PET-OMat-S (machine-learned potential) predicts that the (100) surface plane of NiAg$_{2}$Al$_{4}$ (I4mm) (4.3 Å film) has a surface energy σ of 1.16 J m-2.